First-principles data

crystal; case; theory; remark; change in average atomic-site electrostatic potential from layer 1 to layer 2 (numbered from the bottom up) [mV]; change in average atomic-site electrostatic potential from layer 2 to layer 3 (numbered from the bottom up) [mV]; change in average atomic-site electrostatic potential from layer 3 to layer 4 (numbered from the bottom up) [mV]; change in average atomic-site electrostatic potential from layer 4 to layer 5 (numbered from the bottom up) [mV]
AbA BaB AbA BaB AbA-stacked 5-layer WS2; registry given bottom first, anions in caps; HSE06 on r2SCAN+rVV10 geometries; not checked against measurements; 6.2; 0.2; -0.2; -6.2
5-layer stack of BN in Ab Ba Ac Ca Ac stacking; registry given bottom first, anions in caps; DFT-LDA; not checked against measurements; 19.5; 143.6; 4.4; -16.8
5-layer MoS2 slab with the stacking sequence AbA-CaC-AcA-CaC-AbA; registry given bottom first, anions in caps; DFT-LDA; not checked against measurements; 93.6; -0.6; 0.6; -93.6